First-principles data

- Bi2GeO5 (space group Cmc21, orthorhombic): r²SCAN+rVV10 compression modulus 80 GPa
- Ca2Sn (space group Pnma, orthorhombic), (102) facet: r²SCAN E_surf 0.8 J/m²
- NiAsO3 (space group P-31m, trigonal): r²SCAN+U theoretical density 4.80 g/cm3, energy above the convex hull of competing phases 89 meV/atom
- ordered Hf0.5Zr0.5Tc (space group Fm-3m, cubic): r²SCAN theoretical density 11.14 g/cm3, energy above the convex hull of competing phases 0 meV/atom, DOS(EF) 0.80 per eV per atom